Simulation summary

ωB97M-V/SMD//B3LYP-D4 predicts that the second intermediate in the aqueous cleavage of the Si-Si bond of Si(OH)3-Si(GeH3)3 (a cluster model of SiGe) by HF (3 further explicit waters, etchant at 1 mol/L, associative path; at this point: with the bond broken and a new group on the center) has an intrinsic atomic orbital charge on the central Si of 2.02 e, an intrinsic atomic orbital charge on the leaving Si of -0.41 e and a Si-F Wiberg bond order (new bond) of 0.63.
ωB97M-V/SMD//B3LYP-D4 predicts that the second intermediate in the aqueous cleavage of the Si-Ge bond of Si(GeH3)2(OH)-GeH3 (a cluster model of SiGe) by OH⁻ with N(CH3)4⁺ (3 further explicit waters, etchant at 1 mol/L, its parts already together, associative path; at this point: with the bond broken and a new group on the center) has an intrinsic atomic orbital charge on the central Si of 1.13 e and an intrinsic atomic orbital charge on the leaving Ge of -0.39 e.
ωB97M-V/SMD//B3LYP-D4 predicts that the second intermediate in the aqueous cleavage of the Si-Si bond of SiH2-Si on an edge of a ten-atom cage cut from silicon and capped with H, as on a (100) face (a cluster model of silicon) by OH⁻ with N(CH3)4⁺ (3 further explicit waters, etchant at 1 mol/L, its parts already together, associative path; at this point: with the bond broken and a new group on the center) has an intrinsic atomic orbital charge on the central Si of 0.86 e, an intrinsic atomic orbital charge on the leaving Si of -0.40 e and a Si-O Wiberg bond order (new bond) of 0.74.